First-principles data

HSE06@PBE run on Ga3PAs2 (space group Imm2), (100) surface, 5.9 Å film finished: calculated smallest valence-to-conduction band gap at the same k-point = 1.388 eV
LDA run on rhombohedral Pb₅S₃Se₂ (112̄0) surface (space group R3̄m), 8.5 Å thick layer finished: calculated smallest valence-to-conduction band gap at the same k-point = 1.118 eV